First-principles data

[PET-OMAD-S (machine-learned potential)] MgCd2SeSTe (Cm): volume = 28.2 Å^3/atom
[DFT-PBEsol] Ni2CuIn (I4/mmm): volume = 12.8 Å^3/atom